Calculated properties

compound; symmetry; theory; result
monoclinic La5Zn5Ga2; C2/m, monoclinic; DFT-r2SCAN; "ħω_p (intraband, unscreened) 2.16 eV; minimum principal-axis bare plasma energy ħω_p,min 1.92 eV; ħω of the lowest plasmon 12.03 eV; −ε1/ε2 at 633 nm 0.17; solar absorptance of an opaque sample 41 %; VLT (10 nm film) 27 %"
trigonal K3AgPu2O9; P-3m1, trigonal; r2SCAN+U; ΔHf -2.1 eV/atom
tetragonal CoCuAs; P4/nmm, tetragonal; DFT-r2SCAN; "optical reflectivity R at 450 nm 43 %; optical reflectivity R at 550 nm 45 %; optical reflectivity R at 633 nm 47 %; optical reflectivity R at 650 nm 49 %"
tetragonal CsRbSnCl4; I4mm, tetragonal; r2SCAN+rVV10; "n(Sn 5p) per atom summed over filled states 1.4; n(Cl 3p) per atom summed over filled states 5.6; mean energy of the filled chlorine 3p states measured from the valence band edge -3.68 eV"